{"formula": "CuI₂", "sg": "P4₂/nmc, No. 137", "xc": "r²SCAN+D4", "mean density of states in a window of roughly ±0.2 eV centred on EF [states/eV per atom]": 0.986}